When the reaction Ir(MeCp)(chd)* → Ir(cyclo[C(CH2)CHCHCHCH])(chd)* + H* on Ir(211) precovered with 7.7 CO per nm² (1.82 nm² cell, chd: 1,3-cyclohexadiene) is calculated with r2SCAN+rVV10//rev-vdW-DF2 (remark: the same calculation in rev-vdW-DF2 missed its lab check on clean surfaces' barriers; any barrier to entering the layer is left out), the apparent activation energy relative to the gas-phase reactant is -1.92 eV.
We ran r2SCAN on an O atom (bonded to 1 In, 2 Ga and 1 Zn; 3.79 Å from the defect) at interstitial H (charge -1; as H on metal; nearest metals In at 1.7 Å, In at 3.0 Å, Ga at 3.1 Å, Ga at 3.3 Å and Ga at 3.6 Å) in a-InGaZnO (In:Ga:Zn = 2:3:1) (remark: not checked against measurements; a learned potential made the glass; usually not the lowest form at this charge; without the cell's charged background, about 0.2 eV higher per unit of positive charge; with the core hole its sign may differ) and found that its initial-state chemical shift of the O 1s binding energy from its mean in the defect-free film is 1.05 eV and its O 1s binding energy shift in the initial-state approximation, relative to the same atom without the defect is -0.04 eV.
When the third transition state in the aqueous cleavage of the Si-C bond of SiF3-CH2Cl (a cluster model of a low-k film, as made or after a plasma) by F⁻ (3 further explicit waters, etchant at 1 mol/L, associative path; at this point: Si-C breaks and H transfer) is calculated with B3LYP-D4/C-PCM, the Si–C(leaving group) distance is 2.338 Å and the magnitude of the imaginary wavenumber is 1495 cm^-1.
When one NH3 molecule in SiO2 (amorphous) (at one cell's bottleneck, in a ring of 11 Si and 11 O atoms, centred 2.2 Å from the nearest atom of the undisturbed glass, closest contact H to O 2.10 Å) is calculated with r2SCAN+rVV10 (remark: a learned potential made the glass; a lower path may be missing), the site-to-site jump distance across the barrier is 3.8 Å, the net displacement of the most displaced host atom in the barrier-crossing event is 0.3 Å, the diffusion barrier of that individual hop from its less stable site, with coarser settings is 0.60 eV and the barrier height of that single hop above the lower of its two minima, at coarser numerical settings is 1.01 eV.
We ran r2SCAN+rVV10 on the removal of one surface atom as Au(g) on I/Au(100) with 5.9 I atoms nm⁻² adsorbed on the originally clean surface (1.34 nm² cell) (remark: not checked against measurements; an upper bound) and found that its lowest-energy removal cost among the sites examined, any ligands taken off the surface is 4.13 eV.
When Ni on Zr's site in monoclinic ZrO2 (space group P21/c) (charge +2, spin 1, about C1 symmetry, nucleus: Ni with 6 O at 1.84 to 2.00 Å, part of the defect, 1.92 Å from the atom with the most spin) is calculated with DD-PBE0 on HSE06 geometries (remark: a lower, rearranged state exists), the spin density integrated over the atom's Voronoi cell is -0.033 electrons.
When Cl_C-B_Si in 4H-SiC (4H polytype, charge -1, spin 1/2, on the hexagonal site of C and the quasi-cubic site of Si, about C1 symmetry, nucleus: Si with 4 C at 1.88 to 1.90 Å, 2.67 Å from the atom with the most spin) is calculated with r2SCAN on HSE06 geometries (remark: the isotropic part lacks core polarization), the A_iso(²⁹Si) is -8.16 MHz and the ²⁹Si anisotropic hyperfine parameter b (with A∥ = a + 2b) is -1.50 MHz.
When InAlP2 (P-4m2) with Sn on 12.5% of the Al sites (1.4×10²¹ cm⁻³) (ordered alloy, periodic array of neutral dopants, at the undoped r2SCAN lattice, no spin-orbit coupling) is calculated with HSE06 on r2SCAN geometries (remark: not checked against measurements; its carriers are neither clearly free nor bound), the theoretical mean energy of the in-gap dopant band (majority spin, VBM = 0) is 2.01 eV, the theoretical bottom of the majority-spin impurity band in the band gap, measured from the valence band maximum is 1.70 eV, the theoretical energy above Ev of the top of the majority-spin impurity band in the band gap is 2.10 eV, the fractional occupancy f of the majority-spin impurity band within the gap is 100 %, the Sn-projected weight of the in-gap impurity band (majority spin) is 31 % and the in-gap IB weight on the NN atoms of Sn (majority spin, ↑) is 44 %.
When C on O's site with added F near the interface of amorphous Al2O3 on amorphous InGaZnO4 (1.2 Å into the amorphous InGaZnO4 from interface 1) is calculated with HSE06 (remark: one site in one model; a metastable level; the glass itself may hold the carrier; a nearby site is lower; a lower state of another sort isn't counted; includes a wider rearrangement of the stack; this method missed its lab check), the defect level (+4/+3) above EV of a-InGaZnO4 is 0.72 eV.
We ran r2SCAN ΔSCF on r2SCAN+rVV10 geometries on a surface Hf atom (bonded to 5 O, and to Cl of the adsorbate; 0.7 Å below the adsorbate-free surface's top heavy atom) beside the adsorbed product of the step SiCl3* → SiCl2* + Cl* (earlier: Si2Cl6 dissociates at its bond to SiCl3; SiCl3 = trichlorosilyl) on HfO2(-111) (monoclinic, clean surface) (coverage 0.76 per nm²) (remark: its lab check passed, but had no case like this; its calibration, in a metal, may not carry over; the product may have lower forms; less sure for a transition metal in a compound) and found that its Hf 4f7/2 core-level binding energy (CLBE, from the surface's pre-adsorption vacuum level, aligned to one measured peak) is 21.44 eV.
We ran RPBE on Co diffusion along the coincidence interface of Cu(111) with N-terminated wurtzite AlN(000-1) (matched at 13:9 surface cells, rotated by 13.9°, AlN strained by -2.2% and -2.2%) (remark: the same calculation in r2SCAN missed its lab check; an idealized interface; the cell's two interfaces act on each other across the thin layer) and found that its ΔE for moving the solute from its most stable bulk Cu site to the segregation site (negative = downhill) is -0.05 eV.
We ran optB86b-vdW on r2SCAN geometries on Nb diffusion by exchange with a vacancy in RhAl (space group Pm-3m) (on Rh's site, paired with a vacancy of Rh) (remark: the same calculation in r2SCAN missed its lab check; an upper bound) and found that its activation energy of diffusion at a fixed vacancy concentration is 3.29 eV.
We ran r2SCAN on N_i-Y_Al in wurtzite AlN (space group P63mc) (charge 0, Cs symmetry, local vibrational mode: the only one, mainly a stretch of N-N) and found that its harmonic vibrational frequency is 1348 cm^-1, its localised-mode wavenumber in the harmonic approximation for ¹⁵N rather than ¹⁴N on the defect's N site is 1326 cm^-1 and its harmonic vibrational wavenumber after ¹⁴N → ¹⁵N isotopic substitution of one N atom 1.35 Å from the defect's N is 1326 cm^-1.
When hexafluorobutadiene adsorbed on fluorinated rutile SnO2(110), with 4.7 terminal F and 4.7 bridging F per nm² (coverage 0.78 per nm², intact) is calculated with r2SCAN+rVV10 (remark: the gap nearly closes, so it's sensitive to the cell and method), the Bader charge on the adsorbate (net, positive for electron loss) is 0.54 e, the vacuum energy level shift on adsorption is -2.04 eV and the absolute net spin population of the adsorbate from Hirshfeld analysis is 0.55 μB.
We ran PBEsol on a lone osmium adatom on monolayer MoTe2 (remark: the same calculation in r2SCAN+rVV10 missed its lab check on barriers; the adatom is metastable, as it's lower once it enters or rearranges the surface) and found that its adatom migration barrier for hopping in the most favorable direction is 1.528 eV.
We ran rev-vdW-DF2 on IrCl(CO)3 adsorbed on Si-terminated IrSi(011) (axes b < a < c) precovered with 7.6 CH3 per nm² (1.57 nm² cell) (remark: an adsorbed state may be short-lived) and found that its longest Ir-C bond length in the adsorbate is 1.93 Å, its longest C-O bond length in the adsorbate is 1.16 Å and its internal Ir-Cl bond length of the adsorbate is 2.34 Å.
We ran HSE06 on Cr on Ga's site in zinc-blende GaP (space group F-43m) (in its lowest form at each charge) (remark: not checked against measurements) and found that its minimum principal component of the elastic dipole tensor for q = 0 (positive = expansive) is -2.1 eV, its middle principal value of the elastic dipole tensor Pij at q = 0 (positive = expands the crystal) is -1.7 eV and its highest principal component of the elastic dipole tensor, P_max (charge state 0, positive for expansion of the host) is 4.7 eV.
We ran TASK on V_O near the Al2SiO5/GaN(0001) interface (1.5 Å into the amorphous Al2SiO5 from interface 2, the N face, (000-1), of GaN against Al2SiO5, at a site bonded to 2 Al + 1 Si) (remark: one site in one model; a metastable level in HSE06; the same calculation in HSE06 missed its lab check) and found that its thermodynamic charge-state transition energy (+1/0) from the valence band top of GaN is 1.77 eV.
When the reaction SiH2I2* → SiHI2* + H* on Si-terminated CoSi2(111) precovered with 3.6 CO per nm² (1.12 nm² cell) is calculated with rev-vdW-DF2 (remark: this method missed its lab check on clean surfaces' barriers), the intrinsic activation energy of the surface step, from the adsorbed reactant is 0.66 eV, the reverse activation energy relative to the separately adsorbed products is 1.28 eV and the apparent activation energy relative to the gas-phase reactant is 0.07 eV.
We ran r2SCAN+rVV10//rev-vdW-DF2 on the surface reaction cyclo[C(CH2CH3)CH2CH2CH2CH]* → cyclo[C(CH2CH3)CH2CH2CHCH]* + H* over the Al-terminated (100) plane of NiAl (remark: the same calculation in rev-vdW-DF2 missed its lab check) and found that its intrinsic activation energy of the surface step, from the adsorbed reactant is 0.88 eV and its apparent activation energy relative to the gas-phase reactant is -0.91 eV.
We ran r2SCAN on an O atom (bonded to 1 In and 2 Ga; 2.98 Å from the defect) at an O vacancy (charge +2; the missing O was bonded to 1 In and 2 Ga; nearest metals Ga at 2.5 Å, In at 2.7 Å, In at 3.4 Å, Ga at 3.6 Å and Ga at 3.7 Å) in indium gallium oxide (amorphous, 1 In per 5 Ga) (remark: not checked against measurements; a learned potential made the glass; includes a lasting rearrangement of the glass; without the cell's charged background, about 0.2 eV higher per unit of positive charge; with the core hole its sign may differ) and found that its initial-state chemical shift of the O 1s binding energy from its mean in the defect-free film is 0.07 eV and its O 1s binding energy shift in the initial-state approximation, relative to the same atom without the defect is -0.12 eV.
We ran r2SCAN on an added Ta atom in TiSi2 (space group Cmcm) (having taken the site of one Ti, which it pushed off) and found that its QTAIM atomic charge q(Ta) is 1.00 e, its atomic magnetic moment of tantalum is 0 μB, its Ω_rel is 32.5 Å3, its closest Ta-Si contact is 2.57 Å and its closest Ta-Ti contact is 2.82 Å.
We ran r2SCAN on Zr-substituted R3m InGaZnO4 (In-site fraction 4%, dopant density 4.9×10²⁰ cm⁻³) (crystal with Ga and Zn in separate layers, periodic array of neutral dopants, at the undoped r2SCAN lattice, no spin-orbit coupling) (remark: not checked against measurements) and found that its scattering potential of the dopant for conduction electrons (product of cell volume and r.m.s. matrix element, wave vector change 0.50 Å⁻¹, 0.80 eV from the band edge) is 28 eV Å³.
When C on As's site next to a vacancy of B in cubic BAs (space group F-43m) (charge 0, C3v symmetry, local vibrational mode: the 3rd highest of 5, mostly of atoms other than the defect's C, 2-fold degenerate, in a phonon gap) is calculated with HSE06 at r2SCAN's lattice (remark: its lab check passed, but had no case like this; another spin is lower in r2SCAN), the harmonic vibrational frequency (64-site supercell, single k-point) is 546 cm^-1.